InAlSb₂ in P3m1, #156 / MACE-MPA-0 (machine-learned potential) / bulk modulus 44 GPa
LaPd₄Sn₂ in P4₂/mnm, #136 / MACE-MPA-0 (machine-learned potential) / bulk modulus 97 GPa